First-principles data

We ran vdW-DF2 on Ga2TeSe in P-6m2 (+2.4% uniaxial strain along [11-20], other dimensions held) and found that its lowest optical phonon frequency at Γ (imaginary shown as negative) is 14.87 cm⁻¹.